Computed values

DFT-r2SCAN gives Zr<sub>5</sub>Cd<sub>3</sub> [P4/mmm] a modulus of rigidity of 37 GPa and an elastic modulus of 97 GPa. DFT-r2SCAN gives Cu<sub>3</sub>SI<sub>2</sub> [Imm2] a modulus of rigidity of 18 GPa and an elastic modulus of 48 GPa.